First-principles data

## BaRh2F12 (P-1)
r²SCAN+rVV10 results
conduction-band effective mass: 21.00 m_0

## SrMgSn2 (Pnma)
r2SCAN results
E_form: -0.47 eV per atom

## Ba4AsTe2Cl (P2/m)
r²SCAN+rVV10 results
volume: 39.4 A^3/atom

## SiO2 (C2/c)
r2SCAN results
effective hole mass parallel to b: 3.2 m_0
effective hole mass along a direction 18° from the a axis: 3.2 m_0
m_h* (18° from c*): 9.4 m_0